We ran r²SCAN on Mo (molybdenum) in Im-3m, cubic (ISPIN = 1) and found that its ρ is 10.19 g/cm³, its cohesive energy is 5.63 eV per atom and its N(EF) is 0.553 per eV per atom. In the lab, Mo (bc cubic, Im-3m) shows a density of 10.2 g/cm³ (293 K). In the lab, Mo (bcc, Im-3m) shows a cohesive energy of 6.82 eV per atom.